aqueous H2O2 oxidation of the Si-H bond of SiH2(NH2)-H, a model cluster for H-rich nitride or polysilazane (3 extra explicit H2O, [etchant] = 1 M, multistep oxidation pathway) was studied in DLPNO-CCSD(T)/CBS//B3LYP-D4 plus ωB97M-V/SMD solvation (remark: this method missed its lab check; the change with temperature is unreliable; probably overstates the barrier, as another protonated group would leave first), where its log10 of the pseudo-first-order Eyring rate constant per bond in s⁻¹ at 80 °C and 1 mol/L etchant equals 0.3. Within LC-ωPBE-D3(BJ)/SMD//B3LYP-D4, the wet-chemical oxidation by aqueous ClO⁻ of the Si-Si bond of SiHF-Si on a Si(100)-like edge of a 10-atom Si cage cluster passivated with H (3 extra explicit H2O, [etchant] = 1 M, multistep oxidation pathway) (remark: this method missed its lab check; the change with temperature is unreliable; only the oxidant's O transfer was searched, and its Cl transfer may be much faster) is found to have a log10 of the pseudo-first-order Eyring rate constant per bond in s⁻¹ at 80 °C and 1 mol/L etchant of 4.3. Si–O bond cleavage in SiF3-OSi(OH)3 (a cluster model of SiO2) by H3PO4 in aqueous solution (4 extra explicit H2O, [etchant] = 1 M, associative pathway) was studied in ωB97M-V/C-PCM//B3LYP-D4 (remark: this method missed its lab check; the change with temperature is unreliable; the vibrations don't confirm a saddle), where its log10 of the pseudo-first-order Eyring rate constant per bond in s⁻¹ at 80 °C and 1 mol/L etchant equals 3.1 and its log10 of the pseudo-first-order Eyring rate constant per bond in s⁻¹ at 160 °C and 1 mol/L etchant equals 2.6. the aqueous oxidation of the Si-H bond of Si(SiH3)3-H (a cluster model of silicon) by HO2⁻ (4 further explicit waters, etchant at 1 mol/L, multistep oxidation) was studied in r2SCAN-D4/SMD//B3LYP-D4 (remark: this method missed its lab check; the change with temperature is unreliable), where its log10 of the pseudo-first-order Eyring rate constant per bond in s⁻¹ at 80 °C and 1 mol/L etchant equals 3.9. Within r2SCAN-D4/SMD//B3LYP-D4, the aqueous oxidation of the Si-Si bond of SiF3-SiH3 (a cluster model of silicon) by H2O2 with F⁻ (3 further explicit waters, etchant at 1 mol/L, its parts already together, multistep oxidation) (remark: this method missed its lab check; the change with temperature is unreliable) is found to have a log10 k (Eyring, per bond, k in s⁻¹, 80 °C, 1 M preassociated etchant) of 7.7. Within r2SCAN-D4/SMD//B3LYP-D4, the aqueous-phase reaction of OH⁻ with Si(SiH3)F2-SiH3 (Si cluster model) that breaks the Si-Si bond (1 additional explicit water molecule(s), etchant 1 mol/L, associative pathway) (remark: this method missed its lab check; the change with temperature is unreliable; with so few waters the barrier may be far off) is found to have a log10 of the pseudo-first-order Eyring rate constant per bond in s⁻¹ at 80 °C and 1 mol/L etchant of 7.0. the cluster-model (Si10, H-capped, (111)-like) corner SiH-Si bond under oxidation by H2O2 with HF in aqueous solution (3 extra waters included explicitly, relative to the preassociated etchant at 1 M, single-step oxidation path) was studied in ωB97M-V/C-PCM//B3LYP-D4 (remark: this method missed its lab check; the change with temperature is unreliable), where its log10 k (Eyring, per bond, k in s⁻¹, 80 °C, 1 M preassociated etchant) equals -10.3. Within r2SCAN-D4/SMD//B3LYP-D4, the aqueous cleavage of the Al-N bond of Al(OH)2(H2O)-NHAl(OH)2(H2O) (a cluster model of AlN) by oxalic acid (3 further explicit waters, etchant at 1 mol/L, a path on which the metal first binds the new group) (remark: this method missed its lab check; the change with temperature is unreliable; the metal has fewer neighbors than in many solids, so may react far more easily than its film; the metal may hold too few waters; ωB97M-V's barriers on metals are below measured ones; forms with a further bridge, which can be much lower, were left out) is found to have a log10 of the pseudo-first-order Eyring rate constant per bond in s⁻¹ at 80 °C and 1 mol/L etchant of 2.8. Within LC-ωPBE-D3(BJ)/SMD//B3LYP-D4, the Si–O bond-breaking reaction of SiF3-OHf(OH)3 (a molecular model of hafnium silicate) with HF and H3O⁺ acting together in water (3 additional explicit water molecules, 1 M preassociated etchant, associative pathway) (remark: this method missed its lab check; the change with temperature is unreliable; the metal has fewer neighbors than in many solids, so may react far more easily than its film; the metal may hold too few waters; forms with a further bridge, which can be much lower, were left out) is found to have a log10 k (Eyring, per bond, k in s⁻¹, 80 °C, 1 M preassociated etchant) of 6.7. the aqueous reaction of water with the SiGe model cluster GeF3-SiH3 that breaks the Ge–Si bond (associative mechanism, in pure water, 3 extra water molecules treated explicitly) was studied in r2SCAN-D4/SMD//B3LYP-D4 (remark: this method missed its lab check; ωB97M-V's barriers for Ge and SiGe are far above those from measured etch rates), where its log10 of the Eyring rate constant per bond (s⁻¹) in pure water at 25 °C equals -14.6. the aqueous cleavage of the Ti-O bond of Ti(OH)3-OTi(OH)3 (a cluster model of TiO2) by acid hydrolysis with H3O⁺ (4 further explicit waters, etchant at 1 mol/L, hydrolysis) was studied in ωB97M-V/C-PCM//B3LYP-D4 (remark: this method missed its lab check; the change with temperature is unreliable; the metal has fewer neighbors than in many solids, so may react far more easily than its film; the metal may hold too few waters; ωB97M-V's barriers on metals are below measured ones; forms with a further bridge, which can be much lower, were left out), where its log10 of the pseudo-first-order Eyring rate constant per bond in s⁻¹ at 80 °C and 1 mol/L etchant equals 3.8 and its log10 of the pseudo-first-order Eyring rate constant per bond in s⁻¹ at 160 °C and 1 mol/L etchant equals 5.4. Within PBE0-D3(BJ)/SMD//B3LYP-D4, the aqueous cleavage of the Si-N bond of the silicon oxynitride cluster model Si(OSiH3)2(NH2)-NHSiH3 by HF with H3PO4 (3 additional explicit water molecules, 1 M preassociated etchant, associative pathway) (remark: this method missed its lab check; the change with temperature is unreliable; probably overstates the barrier, as another protonated group would leave first; ωB97M-V's Si-N barriers are far below those from measured etch rates) is found to have a log10 k (Eyring, per bond, k in s⁻¹, 80 °C, 1 M preassociated etchant) of 2.5 and a log10 k (Eyring, per bond, k in s⁻¹, 160 °C, 1 M preassociated etchant) of 4.6. the aqueous cleavage of the Si-O bond of Si(OH)3-OAl(OH)2(H2O) (a cluster model of a silicate of Al) by water (3 further explicit waters, in pure water, associative path) was studied in r2SCAN-D4/SMD//B3LYP-D4 (remark: this method missed its lab check; the metal has fewer neighbors than in many solids, so may react far more easily than its film; the metal may hold too few waters; forms with a further bridge, which can be much lower, were left out), where its log10 of the Eyring rate constant per bond (s⁻¹) in pure water at 25 °C equals -0.1. In–N bond cleavage in InF2(H2O)-NHIn(OH)2(H2O) (a cluster model of InN) by HF in aqueous solution (3 extra explicit H2O, [etchant] = 1 M, incoming ligand coordinates to the metal first) was studied in ωB97M-V/C-PCM//B3LYP-D4 (remark: this method missed its lab check; the change with temperature is unreliable; the metal has fewer neighbors than in many solids, so may react far more easily than its film; the metal may hold too few waters; ωB97M-V's barriers on metals are below measured ones; forms with a further bridge, which can be much lower, were left out), where its log10 of the pseudo-first-order Eyring rate constant per bond in s⁻¹ at 80 °C and 1 mol/L etchant equals 0.9. Within r2SCAN-D4/SMD//B3LYP-D4, water-induced Si–Si bond scission in the SiF3-SiH2F cluster model of silicon in aqueous solution (associative mechanism, in pure water, 3 extra water molecules treated explicitly) (remark: this method missed its lab check; the change with temperature is unreliable) is found to have a log10 of the Eyring rate constant per bond (s⁻¹) in pure water at 80 °C of 0.0 and a log10 of the Eyring rate constant per bond (s⁻¹) in pure water at 160 °C of 0.8. acidic Si–O hydrolysis (cluster: SiF3-OSi(OH)3, model for: SiO2, etchant: aq. H3O⁺) (4 extra explicit H2O, [etchant] = 1 M, associative pathway) was studied in ωB97M-V/C-PCM//B3LYP-D4 (remark: this method missed its lab check; the change with temperature is unreliable; probably too high, as the hydronium must stay beside the bond), where its log10 of the pseudo-first-order Eyring rate constant per bond in s⁻¹ at 80 °C and 1 mol/L etchant equals 1.0 and its log10 of the pseudo-first-order Eyring rate constant per bond in s⁻¹ at 160 °C and 1 mol/L etchant equals 1.0. Within r2SCAN-D4/SMD//B3LYP-D4, Sc–O bond cleavage in ScF2(H2O)-OSc(OH)2(H2O) (a cluster model of Sc2O3) by HF in aqueous solution (3 extra explicit H2O, [etchant] = 1 M, incoming ligand coordinates to the metal first) (remark: this method missed its lab check; the change with temperature is unreliable; the metal has fewer neighbors than in many solids, so may react far more easily than its film; the metal may hold too few waters; ωB97M-V's barriers on metals are below measured ones; forms with a further bridge, which can be much lower, were left out) is found to have a log10 of the pseudo-first-order Eyring rate constant per bond in s⁻¹ at 80 °C and 1 mol/L etchant of 7.1. Within LC-ωPBE-D3(BJ)/SMD//B3LYP-D4, the aqueous-phase scission of the Si-C linkage by H3PO4 in the Si(OSiH3)2(OH)-CH3 cluster representing a low-κ SiCOH dielectric (3 more waters included explicitly, 1 mol dm⁻³ etchant, proceeds directly with no adduct) (remark: this method missed its lab check; the change with temperature is unreliable) is found to have a log10 of the pseudo-first-order Eyring rate constant per bond in s⁻¹ at 80 °C and 1 mol/L etchant of -16.4 and a log10 of the pseudo-first-order Eyring rate constant per bond in s⁻¹ at 160 °C and 1 mol/L etchant of -13.2. Within PBE0-D3(BJ)/SMD//B3LYP-D4, the aqueous cleavage of the Si-C bond of SiH-CH2 at a corner of the cage Si4(CH2)6, whose other corners bear H (a cluster model of SiC) by OH⁻ (3 further explicit waters, etchant at 1 mol/L, direct path with no adduct) (remark: this method missed its lab check; the change with temperature is unreliable) is found to have a log10 of the pseudo-first-order Eyring rate constant per bond in s⁻¹ at 80 °C and 1 mol/L etchant of -9.2. H2O attack and B-N bond breaking in B(OH)2-NHBH2 (cluster representing boron nitride), in water (associative mechanism, in pure water, 3 extra water molecules treated explicitly) was studied in LC-ωPBE-D3(BJ)/SMD//B3LYP-D4 (remark: this method missed its lab check; a lower path may exist), where its log10 of the Eyring rate constant per bond (s⁻¹) in pure water at 25 °C equals -3.6. the Si–N bond-breaking reaction between HF and Si(NH2)2(OH)-NHSiH3 (silicon nitride in the cluster approximation) under aqueous conditions (2 extra explicit H2O, [etchant] = 1 M, associative pathway) was studied in DLPNO-CCSD(T)/CBS//B3LYP-D4 plus ωB97M-V/SMD solvation (remark: this method missed its lab check; the change with temperature is unreliable; probably overstates the barrier, as another protonated group would leave first; a deeper minimum may come first, from which it would be higher; ωB97M-V's Si-N barriers are far below those from measured etch rates), where its log10 of the pseudo-first-order Eyring rate constant per bond in s⁻¹ at 80 °C and 1 mol/L etchant equals 4.8. Cd–Se bond cleavage in Cd(OH)(H2O)2-SeH (a cluster model of CdSe) by HCl in aqueous solution (with 3 extra waters treated explicitly, 1 mol L⁻¹ preassembled etchant, metal first coordinates the incoming group) was studied in PBE0-D3(BJ)/SMD//B3LYP-D4 (remark: this method missed its lab check; the change with temperature is unreliable; the metal has fewer neighbors than in many solids, so may react far more easily than its film; the metal may hold too few waters; ωB97M-V's barriers on metals are below measured ones), where its log10 k (Eyring, per bond, k in s⁻¹, 80 °C, 1 M preassociated etchant) equals 4.2. Within PBE0-D3(BJ)/SMD//B3LYP-D4, the aqueous cleavage of the Si-Si bond of SiF3-SiH2PH2 (a cluster model of phosphorus-doped silicon) by HF (3 extra explicit H2O, [etchant] = 1 M, associative pathway) (remark: this method missed its lab check; the change with temperature is unreliable) is found to have a log10 of the pseudo-first-order Eyring rate constant per bond in s⁻¹ at 80 °C and 1 mol/L etchant of -5.2. Within ωB97M-V/C-PCM//B3LYP-D4, the oxidative attack of H2O2 on the Si–Ge bond of the Si(OH)2F–GeH3 cluster model of SiGe in water (3 extra explicit H2O, [etchant] = 1 M, multistep oxidation pathway) (remark: this method missed its lab check; the change with temperature is unreliable; ωB97M-V's barriers for Ge and SiGe are far above those from measured etch rates) is found to have a log10 of the pseudo-first-order Eyring rate constant per bond in s⁻¹ at 80 °C and 1 mol/L etchant of -2.0. Within ωB97M-V/C-PCM//B3LYP-D4, the aqueous cleavage of the Si-N bond of SiF3-N(SiH3)2 (a cluster model of silicon nitride) by water (4 further explicit waters, in pure water, associative path) (remark: this method missed its lab check; the change with temperature is unreliable; ωB97M-V's Si-N barriers are far below those from measured etch rates) is found to have a log10 of the Eyring rate constant per bond (s⁻¹) in pure water at 80 °C of 4.9 and a log10 of the Eyring rate constant per bond (s⁻¹) in pure water at 160 °C of 4.4. the hydrolysis of the Si–O bond of SiH3-OH in aqueous solution (associative mechanism, in pure water, 3 extra water molecules treated explicitly) was studied in PBE0-D3(BJ)/SMD//B3LYP-D4 (remark: this method missed its lab check; the change with temperature is unreliable), where its log10 of the Eyring rate constant per bond (s⁻¹) in pure water at 80 °C equals -1.0 and its log10 of the Eyring rate constant per bond (s⁻¹) in pure water at 160 °C equals 0.1. Within r2SCAN-D4/SMD//B3LYP-D4, Si-H bond cleavage in SiH(SiH3)2-H (Si cluster model) by aqueous F⁻ (6 extra explicit H2O, [etchant] = 1 M, associative pathway) (remark: this method missed its lab check; the change with temperature is unreliable) is found to have a log10 of the pseudo-first-order Eyring rate constant per bond in s⁻¹ at 80 °C and 1 mol/L etchant of -2.6. Within r2SCAN-D4/SMD//B3LYP-D4, the aqueous cleavage of the Si-Si bond of SiH2-SiH2 in the ring SiH2(SiH2)5 (a cluster model of amorphous silicon) by HF (3 extra explicit H2O, [etchant] = 1 M, associative pathway) (remark: this method missed its lab check; the change with temperature is unreliable) is found to have a log10 of the pseudo-first-order Eyring rate constant per bond in s⁻¹ at 80 °C and 1 mol/L etchant of -3.3. Within ωB97M-V/C-PCM//B3LYP-D4, HF attack with H3O⁺ on the Ge-Ge bond of Ge(OH)3-GeH3 in aqueous solution (germanium cluster model) (3 additional explicit water molecules, 1 M preassociated etchant, associative pathway) (remark: this method missed its lab check; the change with temperature is unreliable; ωB97M-V's barriers for Ge and SiGe are far above those from measured etch rates) is found to have a log10 k (Eyring, per bond, k in s⁻¹, 80 °C, 1 M preassociated etchant) of -19.4. the aqueous reaction of water with the TiO2 model cluster Ti(OH)3-OTi(OH)3 that breaks the Ti–O bond (+6 explicit H2O, pure H2O, hydrolysis) was studied in r2SCAN-D4/SMD//B3LYP-D4 (remark: this method missed its lab check; the change with temperature is unreliable; the metal has fewer neighbors than in many solids, so may react far more easily than its film; the metal may hold too few waters; ωB97M-V's barriers on metals are below measured ones; forms with a further bridge, which can be much lower, were left out), where its log10 of the Eyring rate constant per bond (s⁻¹) in pure water at 80 °C equals 7.2 and its log10 of the Eyring rate constant per bond (s⁻¹) in pure water at 160 °C equals 6.0. Si-Si bond breaking in SiHF-Si by H2O with NH3 assistance, edge site, ten-atom Si cage with H termination, (100)-face cluster model, aqueous (3 extra explicit H2O, [etchant] = 1 M, associative pathway) was studied in PBE0-D3(BJ)/SMD//B3LYP-D4 (remark: this method missed its lab check; the change with temperature is unreliable), where its log10 of the pseudo-first-order Eyring rate constant per bond in s⁻¹ at 80 °C and 1 mol/L etchant equals 6.6. Within DLPNO-CCSD(T)/CBS//B3LYP-D4 plus ωB97M-V/SMD solvation, the aqueous cleavage of the Si-Si bond of SiF3-SiH2F (a cluster model of silicon) by F⁻ (3 further explicit waters, etchant at 1 mol/L, associative path) (remark: this method missed its lab check; the change with temperature is unreliable; rough, as its top isn't a saddle) is found to have a log10 of the pseudo-first-order Eyring rate constant per bond in s⁻¹ at 80 °C and 1 mol/L etchant of 0.5.